Calculated properties

the reaction Mo((CH3)3CN)2Cl2* + H* → Mo((CH3)3CN)2Cl* + HCl* on Mo(110) precovered with 11.4 H per nm², 1.75 nm² cell / harmonic transition-state theory on r2SCAN+rVV10//rev-vdW-DF2 (remark: the same calculation in rev-vdW-DF2 missed its lab check on clean surfaces' barriers; only an estimate, as no saddle converged; may be too fast, as any rise to the separated fragments isn't counted) / log10 of the forward rate constant in s⁻¹ (200 °C, per site at unit coverages): -17.4 / log10 of the forward rate constant in s⁻¹ (300 °C, per site at unit coverages): -11.7 / log10 of the forward rate constant in s⁻¹ (400 °C, per site at unit coverages): -7.8
reaction Pt(acac)2(g) + 6 N2H4(g) → Pt(s) + 6 HCN(g) + 4 CO(g) + 7 H2(g) + 6 NH3(g), acac: acetylacetonate / r2SCAN+rVV10//rev-vdW-DF2 (remark: this method missed its lab check, putting depositions too far uphill) / electronic reaction energy: 7.75 eV / reaction free energy with each gas at 1 bar (200 °C): -5.79 eV / reaction free energy with each gas at 1 bar (300 °C): -8.10 eV / reaction free energy with each gas at 1 bar (400 °C): -10.43 eV
the reaction HCO* → CO* + H* on Si-terminated Mo5Si3(110) / RPBE//rev-vdW-DF2 / activation barrier from the adsorbed reactant: 0.62 eV
Si0.5Ge0.5(100)(2×1) surface with one hydrogen atom bonded to each end of every dimer, surface Si atom (bonded to 3 Ge, and to Ti of the adsorbate; 0.1 Å above the adsorbate-free surface's top heavy atom) beside the adsorbed product of the step Si-H* + Ti(OiPr)4 → Si-Ti(OiPr)3* + iPrOH, areal coverage of 0.82 per square nanometer / r2SCAN ΔSCF on r2SCAN+rVV10 geometries (remark: its lab check passed, but had no case like this; one random arrangement of the alloy; the product may have lower forms) / core-level Si 2p3/2 binding energy (from the vacuum level of the adsorbate-free surface, calibrated to one measured line): 103.59 eV / core-level Si 2p3/2 binding-energy shift (relative to the substrate's own line): -0.36 eV / initial-state part of the Si 2p3/2 shift (relative to the substrate's own line): -0.36 eV / final-state (screening) part of the Si 2p3/2 shift (relative to the substrate's own line): 0.00 eV
elementary step Ir(acac)(CO)2(ads) → Ir(CO)2(ads) + acac(ads) on CH3-precovered Ir(111) (6.2 CH3/nm²), 1.61 nm² cell, acac: acetylacetonate / RPBE//rev-vdW-DF2 (remark: DFT didn't follow the whole path) / energy of the transition state relative to the gas-phase reactant: 4.10 eV / energy of the transition state less that on the clean surface, both relative to the gas: 3.60 eV
the aqueous oxidation of the Zn-Te bond of Zn(OH)(H2O)2-TeH (a cluster model of ZnTe) by H2O2, 3 further explicit waters, etchant at 1 mol/L, an alternative to the lowest path found, one-step oxidation / r2SCAN-D4/SMD//B3LYP-D4 (remark: this method missed its lab check; the metal has fewer neighbors than in many solids, so may react far more easily than its film; the metal may hold too few waters; ωB97M-V's barriers on metals are below measured ones) / Gibbs energy barrier at 25 °C (largest rise from the reactants or any minimum reached first): 37.3 kJ/mol
Al7BN8 (#8), iron interstitial, ordered alloy / DD-RSH-CAM (remark: a lower state may be missing; less sure for a partly filled d or f shell; this method missed its lab check) / transition level above valence band (+3/+2): 1.98 eV / transition level below conduction band (+3/+2): 3.91 eV / transition level above valence band (+2/+1): 2.73 eV / transition level below conduction band (+2/+1): 3.16 eV / transition level above valence band (+1/-1): 4.15 eV / transition level below conduction band (+1/-1): 1.75 eV
AlN (aluminum nitride), pair made of aluminum-site zinc and a vacancy on the nitrogen sublattice, charge -1, spin 1/2, about Cs symmetry, nucleus: Al with 4 N at 1.87 to 1.89 Å, 3.05 Å from the atom with the most spin / HSE (remark: the isotropic part lacks core polarization) / isotropic ²⁷Al hyperfine coupling a: 16.2 MHz / axial ²⁷Al hyperfine coupling b (A∥ = a + 2b): 1.34 MHz